According to r2SCAN meta-GGA, Sn3Ni12Sc in P4/mmm has a ΔHf of -0.18 eV per atom.
At the r2SCAN+rVV10 level, barium bromosilicate in C2/c shows a ΔHf of -2.90 eV per atom.
At the r2SCAN meta-GGA level, Ni3Nb2Si in P63/mmc shows a ΔHf of -0.50 eV per atom.
According to r2SCAN meta-GGA, Sc2LaSe4 in Cmcm has a ΔHf of -2.09 eV per atom.
At the r2SCAN meta-GGA level, TaCoSr4O8 in Cmmm shows a ΔHf of -2.90 eV per atom.
At the r2SCAN meta-GGA level, In3Y7N2 in Cmmm shows a ΔHf of -1.05 eV per atom.
According to rev-vdW-DF2, carbon dioxide in Pa-3 has a ΔHf of -1.37 eV per atom.
According to r2SCAN meta-GGA, TlMn8Sr8Na7H48 in Imm2 has a ΔHf of -0.33 eV per atom.